Crystal; Symmetry; Method; Computed band gap [eV]
Sc3C2; P-3m1; PBEsol; 0.0